Computed values

(110) D1a MoNi4 surface, ISPIN = 1 by r²SCAN → surface energy per unit area 2.83 J/m2
(221) Sc5Si4 surface in P41212 by r²SCAN → surface energy per unit area 1.46 J/m2